Calculated properties

## (11-24) SrPdSi surface [P63/mmc]
r2SCAN results
work function Φ: 3.32 eV

## LaMgSi2 [I41/amd]
r2SCAN results
density ρ: 4.21 g/cm^3
formation energy with respect to competing phases: -32 meV atom⁻¹
cohesive energy Ec: 4.37 eV atom⁻¹
Fermi-level density of states: 0.22 per eV per atom

## Zr4O5N2 [I4cm]
HSE06 results
calculated energy band gap: 3.62 eV

## SrTiV2O8 [C2/m]
HSE06 results
calculated direct gap Eg^dir: 3.90 eV
calculated energy gap including spin-orbit interaction: 3.82 eV

## DyAl2Si2 [P-3m1]
r2SCAN results
modulus of rigidity: 47 GPa
Young's modulus of elasticity: 119 GPa

## Sc3AsS2 [Immm]
r2SCAN results
net magnetization: 0.00 μ_B/atom

## ErIrP [Pnma]
r2SCAN results
Wulff-averaged surface energy: 1.28 J m-2
flatness of the Wulff construction: 1.138
Wulff shape elongation: 1.05
sphericity of the Wulff shape: 0.94
formation energy of a 5-nanometer particle: -1.106 eV atom⁻¹

## Hf6C2N3 [P-31m], neutral nitrogen vacancy defect (VN)
r2SCAN results
total magnetic moment difference (cell with one vacancy minus perfect cell): 0.00 μB

## ZnInAlO4 [R3m]
r2SCAN results
density ρ: 5.76 g/cm^3
formation energy with respect to competing phases: 53 meV atom⁻¹
cohesive energy Ec: 4.98 eV atom⁻¹

## CaPrAlO4 [I4mm]
HSE06 results
remark: 4f levels left out
calculated direct gap Eg^dir: 5.06 eV
calculated energy gap including spin-orbit interaction: 4.50 eV

## Y3AgS [Pnma], neutral silver vacancy defect (VAg)
r2SCAN results
total magnetic moment difference (cell with one vacancy minus perfect cell): 0.97 μB

## TiNb2C3 [P-3m1]
r2SCAN results
density ρ: 6.85 g/cm^3
formation energy with respect to competing phases: 9 meV atom⁻¹
cohesive energy Ec: 7.49 eV atom⁻¹
Fermi-level density of states: 0.31 per eV per atom